Simulation summary

At the DFT (r2SCAN) level, Cd3Zn2MgSe3Te3 (Cm) shows a mean atomic volume of 29.4 Å^3/atom.